First-principles data

Crystal	System	Functional	Remark	Energy difference from the wurtzite phase, E − E_wurtzite [meV per formula unit]
zinc blende AlN doped with 4.17% Nd on the cation sites	stress-free, one quasi-random Al46Nd2N48 cell	LDA	not checked against measurements	50.6